formula; symmetry; case; method; result
GaP₁₋ₓNₓ (x = 0.033); P6₃mc; disordered solid solution; DFT (r2SCAN); "average Ga–P nearest-neighbor distance 2.36 Å; average Ga–N nearest-neighbor distance 2.04 Å"
Sr₃V₁.₂₅Ti₀.₇₅O₇; I4/mmm; disordered solid solution; r2SCAN+U; "average V–O nearest-neighbor distance 1.94 Å; average Ti–O nearest-neighbor distance 1.96 Å"